We ran RPBE on Nb2MoSi2 (space group P4/mbm) (compare: mixture) and found that its V_RPBE is 15.71 Å3/atom and its formation energy computed using the RPBE functional is -0.543 eV atom⁻¹.
When Co7Al (space group Im-3m) (compare: mixture) is calculated with RPBE, the V_RPBE is 11.60 Å3/atom, the formation energy computed using the RPBE functional is -0.061 eV atom⁻¹ and the RPBE max. site moment is 1.86 μ_B.